First-principles data

Crystal, System, Theory, Remark, "Decadic logarithm of the rate of uptake on adsorbate-free Si normalised to that on SiO2 (lower bound, 400 °C)", "Decadic logarithm of the rate of uptake on adsorbate-free Si normalised to that on SiO2 (lower bound, 500 °C)", "Decadic logarithm of the rate of uptake on adsorbate-free Si normalised to that on SiO2 (lower bound, 600 °C)", "Upper limit of the log10 uptake rate ratio, bare Si vs. SiO2, at 400 °C", "Upper limit of the log10 uptake rate ratio, bare Si vs. SiO2, at 500 °C", "Upper limit of the log10 uptake rate ratio, bare Si vs. SiO2, at 600 °C"
clean p(2×2)-reconstructed Si(100) surface with asymmetric dimers compared with amorphous SiO2 bearing 4.1 OH groups per nm², "initial uptake of B2H6 with no inhibitor, gas-phase precursor at a pressure of 10 Pa", transition-state theory on optB88-vdW//r2SCAN+rVV10 (no better than guessing on published processes), "r2SCAN+rVV10 missed its lab check on sticking probabilities; first steps on ideal surfaces, not a film's selectivity; one patch of a glass that a learned potential made; the limits are for a further step that takes 1 s or no time; the slab has a lower form; this approach missed its lab check on selectivity; uptake on bare Si may be too low", 3.5, 1.5, -0.1, 6.2, 5.3, 4.7